## Li4Cl3Br (Pm-3m), +1.2% biaxial strain in the (001) plane
PBEsol results
E(ε) − E(0): 0.971 meV/atom
mean in-plane stress (negative in compression): 0.732 GPa

## SnSiGe2 (Pmm2, no. 25), ε_[100] = -0.8%, uniaxial
HSE06 results
E(ε) − E(0): 0.609 meV/atom
longitudinal stress in uniaxial tension (+) or compression (−): -1.013 GPa

## InGa3P3Sb (P3m1, no. 156), +1.6% isotropic strain within the (11-20) plane
optPBE-vdW results
E(ε) − E(0): 4.493 meV/atom
mean in-plane stress (negative in compression): 1.902 GPa

## wurtzite BeSe (P6_3mc, no. 186), sheared by +1.5% between the [1-100] and [11-20] axes
GFN1-xTB (tight binding) results
E(ε) − E(0): 0.832 meV/atom
τ: 1.044 GPa

## HfSiO4 (I41/amd), +1.5% biaxial strain in the (001) plane
r2SCAN results
E(ε) − E(0): 6.042 meV/atom
mean in-plane stress (negative in compression): 5.792 GPa

## Mg2AgAlSe4 (I-42m, no. 121), +1.6% isotropic strain within the (001) plane
PBEsol results
E(ε) − E(0): 1.803 meV/atom
mean in-plane stress (negative in compression): 0.710 GPa

## rutile-type ZrO2, +1% isotropic strain within the (001) plane
r2SCAN results
E(ε) − E(0): 2.528 meV/atom
mean in-plane stress (negative in compression): 3.402 GPa

## 2H-SiC, +2.4% biaxial strain parallel to (11-20), zero out-of-plane strain
r2SCAN results
E(ε) − E(0): 21.39 meV/atom
mean in-plane stress (negative in compression): 13.18 GPa

## Cu2ZnZrSe4 (I-42m, no. 121), sheared by +4.5% between the [001] and [100] axes
PBEsol results
E(ε) − E(0): 1.532 meV/atom
τ: 0.518 GPa

## spinel CdIn2O4 (Fd-3m, no. 227), +2.4% isotropic strain within the (111) plane
r²SCAN+rVV10 results
E(ε) − E(0): 11.69 meV/atom
mean in-plane stress (negative in compression): 5.554 GPa

## montroydite (HgO) (Pnma, no. 62), -1% isotropic strain within the (001) plane
PBEsol+D3(BJ) results
remark: doubtful: it relaxed to a cell whose proportions differ from the given one's by over 8%
E(ε) − E(0): 0.822 meV/atom
mean in-plane stress (negative in compression): -0.916 GPa

## Bi2O2Se (I4/mmm, no. 139), sheared by +4.5% between the [001] and [110] axes
r2SCAN results
E(ε) − E(0): 1.275 meV/atom
τ: 0.585 GPa